First-principles data

| Compound | Case | Functional | Remark | Result |
|---|---|---|---|---|
| hydroxyl-covered m-ZrO2(-111) bearing 4.5 bridging OH/nm² | ordered monolayer of the silanetriol C6H8O3Si (O-H* + R-Si(OH)3 → O-Si(OH)2R* + H2O, R = phenyl), 2.25 × 10¹⁴ molecules/cm², 1 per cell | r2SCAN+rVV10 on rev-vdW-DF2 geometries | not checked against measurements; the silanes aren't cross-linked; protons moved, so the layer isn't quite the equation's product; includes a rearrangement of the surface | reaction energy per molecule relative to the uncoated surface and gas-phase molecules (negative = favorable) -1.85 eV |
| bare w-ZnO(10-10) | ordered monolayer of the thiol C6H5F9S (R-SH → RS* + H*, R = 1H,1H,2H,2H-perfluorohexyl, H* on a surface anion), 2.98 × 10¹⁴ molecules/cm², 1 per cell | optB88-vdW on rev-vdW-DF2 geometries | not checked against measurements | reaction energy per molecule relative to the uncoated surface and gas-phase molecules (negative = favorable) -2.65 eV |
| pristine (111) facet of Ni | ordered monolayer of the carboxylic acid C12H24O2 (R-COOH → RCOO* + ½ H2, R = undecyl), 4.81 × 10¹⁴ molecules/cm², 1 per cell | r2SCAN+rVV10 on rev-vdW-DF2 geometries | not checked against measurements | reaction energy per molecule relative to the uncoated surface and gas-phase molecules (negative = favorable) -2.05 eV; work function of the bare surface 5.02 eV |
| bare tetragonal SrTiO3(001), TiO2-ended | ordered monolayer of the carboxylic acid C9H18O2 (R-COOH → RCOO* + H*, R = octyl, H* on a surface anion), 3.3 × 10¹⁴ molecules/cm², 1 per cell | optB88-vdW on rev-vdW-DF2 geometries | not checked against measurements | reaction energy per molecule relative to the uncoated surface and gas-phase molecules (negative = favorable) -3.13 eV |